YScSe2 [R3m] | r²SCAN+rVV10 | formation energy from the elements: -1.9 eV atom⁻¹
Zr2Ge [I4/mcm] | PBEsol | formation energy from the elements: -0.8 eV atom⁻¹
Ag6Zn7 [R-3m] | r2SCAN | formation energy from the elements: -0.1 eV atom⁻¹
Mn3Ru [P4/mmm] | r2SCAN | formation energy from the elements: -0.2 eV atom⁻¹
Na3Ag [Pmmn] | r2SCAN | formation energy from the elements: 0.0 eV atom⁻¹
RaMg2(AsO4)2 [R-3] | r2SCAN | formation energy from the elements: -2.3 eV atom⁻¹
SiTe2 [I-42d] | HSE06+D3 | formation energy from the elements: -0.1 eV atom⁻¹
Ga2Ti7O6 [C2/m] | r2SCAN | formation energy from the elements: -2.4 eV atom⁻¹
HfPdSi [Pnma] | r2SCAN | formation energy from the elements: -1.0 eV atom⁻¹
BiTe2Se6 [C2/m] | vdW-DF-cx | formation energy from the elements: -0.1 eV atom⁻¹
Ca2Cu2HfS5 [C2/m] | r2SCAN | formation energy from the elements: -1.6 eV atom⁻¹
LuNiO3 perovskite [P2_1/c] | r²SCAN+U | formation energy from the elements: -2.5 eV atom⁻¹
Sc2TeSe2 [Immm] | HSE06 | formation energy from the elements: -1.7 eV atom⁻¹
Hg4OS3 [P-43m] | r2SCAN | formation energy from the elements: -0.2 eV atom⁻¹
Hf2Zr2O [P4/mmm] | r2SCAN | formation energy from the elements: -1.2 eV atom⁻¹
Ge2SiS6 [C2/c] | r²SCAN+rVV10 | formation energy from the elements: -0.5 eV atom⁻¹